First-principles data

| Formula | Case | Method | Remark | Result |
|---|---|---|---|---|
| Na/B co-substituted wurtzite ZnO with cation-site fractions of 4.17% Na and 4.17% B | zero stress, one Zn44Na2B2O48 special quasirandom structure (SQS), single-domain | r²SCAN | not checked against measurements | elastic stiffness coefficient c11 (Voigt notation) 203 GPa; elastic stiffness coefficient c12 (Voigt notation) 122 GPa; elastic stiffness coefficient c13 (Voigt notation) 108 GPa; elastic stiffness coefficient c33 (Voigt notation) 219 GPa; elastic stiffness coefficient c44 (Voigt notation) 39 GPa |
| gaseous H2CN | name: methaniminyl radical | binary-encounter-Bethe (BEB) theory on Hartree-Fock orbitals with an ωB97M-V threshold | not checked against measurements | total electron ionization cross section at 12 eV 0.0741 Å²; total electron ionization cross section at 15 eV 0.358 Å²; total electron ionization cross section at 20 eV 1.10 Å²; total electron ionization cross section at 30 eV 2.40 Å²; total electron ionization cross section at 50 eV 3.61 Å²; total electron ionization cross section at 70 eV 3.95 Å² |
| low-density amorphous structure of InGaZnO4 at 4.75 grams per cubic centimetre | O atom (bonded to 1 In, 1 Ga and 1 Zn; 3.20 Å from the defect) at interstitial H (charge +1; as a hydroxyl; nearest metals Ga at 2.4 Å, Zn at 2.5 Å, Zn at 2.7 Å, Zn at 2.7 Å and Zn at 3.2 Å) | LAK on r²SCAN geometries | such values missed their lab check; a learned potential made the glass | C_Q(¹⁷O) 4.80 MHz |
| bare Cu(111) | 1-hexyne adsorbed, 0.88 nm² cell | rev-vdW-DF2//r²SCAN+rVV10 | this method missed its lab check on desorption | ΔE_ads for the molecularly adsorbed state (negative = stable) -1.55 eV |
| Ca/Zr co-substituted wurtzite AlN with cation-site fractions of 8.33% Ca and 8.33% Zr | (0001)-oriented film at -1% biaxial strain, single Al40Ca4Zr4N48 special quasirandom structure | r²SCAN+rVV10 | - | mean in-plane Born effective charge of N (plane normal to c) -2.65 e; mean Z*_33 of N (3 ∥ c) -2.80 e |
| amorphous SiO2 with 4.1 OH/nm² | reaction [C2H2N3]* + Ru(EtCp)2 → EtCp* + [C2H2N3]Ru(EtCp) (Ru(EtCp)2 = bis(ethylcyclopentadienyl)ruthenium) at a full inhibitor layer of 1,2,4-triazole (bound by triazole + OH* → C2H2N3* + H2O; 3.4 per nm²), less one molecule per cell,, 10 Pa gas pressure, 1.45 nm² cell | transition-state theory on rev-vdW-DF2//r²SCAN+rVV10 | not checked against measurements; a higher saddle may lie on the way; from a constrained structure, not a true saddle; one patch of a glass that a learned potential made; the slab has a lower form; with estimated vibrations | log k (base 10, k in s⁻¹) for the surface reaction from the adsorbed state at 250 °C -23.5 |
| clean bixbyite In2O3(111) | reaction In* + 3 HCl(g) + 2 PEt3(g) → In vacancy holding 3 H + InCl3(PEt3)2(g) at a top In atom (originally bonded to 5 O), surface unit cell of 1.78 nm² | HSE06-D3(BJ)//r²SCAN+rVV10 | not checked against measurements | overall reaction energy per atom removed -4.25 eV |
| amorphous oxide with a metal composition of In:Ga:Zn = 2:1:1 | Zn atom (bonded to 4 O; 2.35 Å from the defect) at interstitial H (charge -1; as H on metal; nearest metals In at 1.7 Å, Zn at 2.3 Å, Ga at 3.0 Å, In at 3.4 Å and In at 3.4 Å) | r²SCAN | such values missed their lab check; a learned potential made the glass; usually not the lowest form at this charge | QCC C_Q for Zn-67 -21.4 MHz; electric-field-gradient (EFG) asymmetry η 0.66 |